PBEsol ΔSCF on r2SCAN geometries run on Mo(110)–monoclinic HfO2(010)–Mo(110) junction with O added at an areal density of 5.6 nm⁻², O atom (bonded to 4 Hf at 2.12 to 2.24 Å; 4.3 Å into the monoclinic HfO2(010) from the electrode's outer plane) in a stack (remark: atoms' shifts narrowly missed their lab check; one small model of the interface; the shift's zero is unsure by a few tenths of an eV) finished: ΔEB(O 1s) relative to the m-HfO2(010) average taken 3–5.5 Å from the metal electrode = 0.08 eV, O 1s binding energy shift due to initial-state effects, relative to the line averaged over the region of monoclinic HfO2(010) lying 3 to 5.5 Å from the metal = 0.03 eV, final-state component of ΔEB(O 1s) relative to the average over sites 3–5.5 Å from the metal in monoclinic HfO2(010) = 0.05 eV
transition-state theory on rev-vdW-DF2//r2SCAN+rVV10 run on a-SiO2 slab with 4.1 surface OH per nm², MoCl5 adsorbed on a full inhibitor layer of tris(dimethylamino)(methyl)silane (bound by SiMe(NMe2)3 + H* → SiC5H15N2* + C2H7N; 1.4 per nm²), less one molecule per cell,, 1.45 nm² cell, gas at 10 Pa (remark: not checked against measurements; one patch of a glass that a learned potential made; the slab has a lower form; with estimated vibrations) finished: log10 of the equilibrium fractional coverage by the intact molecule at 400 °C, ignoring reactions = -6.2
RPBE ΔSCF on r2SCAN+rVV10 geometries run on pristine NiSi(010) in the Pnma setting with b as the smallest lattice parameter, surface Si atom (bonded to 4 Ni and Si, and to Cl of the adsorbate; level with the adsorbate-free surface's top heavy atom; one of 2 alike) beside reacted Si2Cl6 (split into Cl4Si2 (on Ni and Si) and 2 × Cl (on Si)), coverage 0.89 per nm² (remark: its lab check passed, but had no case like this; the thin slab distorts; the surface is metastable, as it has a lower form; other products may be lower) finished: Si 2p3/2 core-level binding energy (CLBE, Fermi-level reference, aligned to one measured peak) = 99.87 eV, ΔEB(Si 2p3/2) relative to the substrate line = 0.19 eV
CCSD(T)//ωB97X-D3(BJ) run on the gas-phase dissociative electron attachment e⁻ + MnF4 → MnF3 + F⁻ (remark: not checked against measurements; some of this molecule's thresholds have a large triples correction) finished: thermodynamic energy threshold E_thr at 0 K = -1.01 eV
CCSD(T)//PBE0-D3(BJ) run on the gas-phase reaction Ca(OEt)2 → Ca(OH)(OEt) + C2H4 (remark: not checked against measurements) finished: single-step enthalpy barrier at 298 K = 263.9 kJ/mol
DD-PBE0 on r2SCAN+rVV10 geometries run on SrTiO3 perovskite with 2 N on O sites and 1 oxygen vacancy per 8 f.u., lowest arrangement found, stress-free, space group Pm (remark: not checked against measurements) finished: theoretical band gap Eg = 2.7 eV
r2SCAN run on InGaZnO4 (amorphous), In atom (neighbours O at 2.03, 2.12 and 2.21 Å; nearest metal Ga at 3.00 Å; 3.94 Å from the defect) with the most spin in its sphere at an O vacancy holding one H (charge 0; as H on metal; the missing O was bonded to 3 In and 1 Zn; nearest metals In at 2.1 Å, Zn at 2.3 Å, In at 2.5 Å, In at 2.8 Å and Ga at 3.0 Å) (remark: a learned potential made the glass; this form is never the stable one in HSE06) finished: s contribution to the local spin moment in the PAW sphere = 0.201 electrons, on-site p spin magnetisation within the PAW radius = 0.092 electrons, atomic d spin population ρd within the PAW radius = -0.003 electrons
PBE0-D3(BJ) run on gaseous BH3(NMe3) finished: dipole moment = 4.90 D, highest occupied molecular orbital eigenvalue, ε_HOMO = -7.68 eV, theoretical ε_LUMO − ε_HOMO = 7.30 eV, ZPVE = 406.9 kJ/mol, absolute entropy at 298 K (standard state) = 315 J/(mol K), strongest IR band position (harmonic) = 2480 cm⁻¹